- TiCo4Al3 (space group #166), (01-18)-oriented surface: r2SCAN surface energy σ 2.32 J m⁻²
- Pb3Cu6ZnFe2S12 (space group #82), (103)-oriented surface: r2SCAN surface energy σ 0.35 J m⁻²
- La3MoO6 (space group #148): Boltzmann equation in the hybrid HSE06 (remark: without scattering by spins) κL,max/κL,min (HSE06, 300 K) 1.48, κL along the lowest-κL direction (HSE06, 300 K) 4.94 W/m·K, HSE06-BTE ⟨κl⟩ at 300 K 6.52 W/m·K
- cubic Laves phase ScIr2: r2SCAN bulk modulus 236 GPa
- Hf5B6 (space group #65): r2SCAN net magnetic moment μ 0.00 μB/atom
- BeZnSi2P4 (space group I-42m), wavelength: 940, thickness: 600, diameter: 5, bias: 1.2, gap: HSE06, bands: hse06: a photodiode's simulation (drift-diffusion, with HSE06's gap and carriers and r2SCAN's spectrum) (remark: for evenly absorbed light, since the calculation absorbs none) photodiode cut-off frequency 79.32 GHz, saturation current density J_sat 30896.4 A/cm²
- NaGdTi2O6 (space group #31): r2SCAN cutoff MFP giving half of the total lattice thermal conductivity at 300 K by the BTE with the r2SCAN meta-GGA 22.7 nm, four-phonon contribution to the total scattering rate of heat-carrying phonons at 300 K (BTE, r2SCAN) 6.8 %
- K2CuVS4 (space group Fddd): HSE06 with spin-orbit coupling where it matters, over all directions conduction-band effective mass 3.14 m_e
- BaSc2Se4 (space group #227): r2SCAN calculated bandgap 1.81 eV
- Rb2DyP5O15 (space group #9): r2SCAN ρ_calc 3.77 g/cc, energy relative to competing phases 3 meV per atom
- MgHgSe2 (space group Pmn21): strained cells' levels (r2SCAN, without spin-orbit coupling) electron deformation potential 3.5 eV
- BeSnAsP (space group #9), (10-1)-oriented surface: r2SCAN+rVV10 surface energy σ 1.10 J m⁻²
- HfPtAu (space group #129): r2SCAN bulk modulus 187 GPa
- SrAg4Cd (space group #65), (100)-oriented surface: r2SCAN surface energy σ 0.81 J m⁻²
- Ca2Mg2CuAs3 (space group P63/mmc): an optimally tuned hybrid (PBE-based, with a spin-orbit correction) excess of the minimum direct energy gap over Eg as predicted by the optimally tuned hybrid 0.60 eV
- ZnGa2GeN4 (space group #31): G₀W₀@r2SCAN (with r2SCAN's spin-orbit coupling added) calculated min. direct gap (G0W0, incl. SOC) 3.48 eV, calculated G₀W₀+SOC gap difference Eg(direct) − Eg(fundamental) 0.00 eV
- melilite-type Ba2MgGe2O7: HSE06 with independent particles, at long wavelengths static-limit birefringence Δn(0) at the HSE06 independent-particle level 0.034, n(0) (HSE06, IPA) 1.69
- Mg2CdTe3 (space group #9): Boltzmann equation in r2SCAN+rVV10 lattice thermal conductivity anisotropy ratio κ_max/κ_min at 300 K (BTE, r2SCAN) 1.13, lattice thermal conductivity along the least conductive direction at 300 K (BTE, r2SCAN) 4.28 W/m·K, mean fractional phonon linewidth at T = 300 K from r²SCAN Boltzmann transport calculations 1.22 %, mean phonon thermal conductivity κph at 300 K calculated using r2SCAN with van der Waals corrections 4.48 W/m·K
- Rb3Mo2Br9 (space group #194): r2SCAN+U+rVV10 ρ_calc 4.34 g/cc, energy relative to competing phases -44 meV per atom
- Zr5Al (space group #65): isotropic Eliashberg theory in r2SCAN r2SCAN superconducting transition temperature from isotropic Eliashberg theory 9.9 K
- InWO4 (space group #65): r2SCAN+DMFT at 600 K with no U on the anions photon energy at which an insulator's DMFT absorption coefficient reaches 5 μm⁻¹ 1.1 eV, fraction of incident solar energy absorbed by the 200 nm insulating layer in DMFT 53 %, optical absorption coefficient α at λ = 633 nm (DMFT) 4.7 per μm, DMFT reflectance at 633 nm 14 %
- YRu3B2 (space group P6/mmm), (10-11) surface: r2SCAN work function Φ 4.09 eV
- ScNbC2 (space group #166): r2SCAN ρph(300 K) along the best-conducting direction (r2SCAN, SOC-corrected where applicable) 25.26 μΩ cm
- ZnSiAsP (space group #24), (012)-oriented surface: r2SCAN+rVV10 surface energy σ 1.04 J m⁻²